Simulation summary

formula & space group & functional & G-modulus [GPa] & E-modulus [GPa] \\
\hline
SnB$_{4}$O$_{7}$ & Cc, No. 9 & r²SCAN & 20 & 50 \\
Ca$_{5}$Cu$_{2}$Ga$_{2}$As$_{4}$S$_{2}$ & P6$_{3}$mc, No. 186 & r2SCAN+rVV10 & 47 & 114 \\
BaMg(PO$_{4}$)F & P2$_{1}$/c, No. 14 & r²SCAN & 28 & 72 \\
Zr4Al4C7 & P-3m1 & r²SCAN & 148 & 357 \\
Sr$_{7}$In & Cmcm, No. 63 & r²SCAN & 8 & 21 \\
ThSiO$_{4}$ & I4$_{1}$/a, No. 88 & r²SCAN & 72 & 192 \\
Co$_{8}$Ir$_{15}$Zn$_{9}$ & P$\bar{6}$m2, No. 187 & r²SCAN & 116 & 301 \\
HfWC$_{2}$ & I4$_{1}$/amd, No. 141 & r²SCAN & 199 & 492 \\